| Crystal | System | Theory | Remark | Ionization energy [eV] |
|---|---|---|---|---|
| GeBiSbTeSe3 | sheet | PBEsol | doubtful | 5.67 |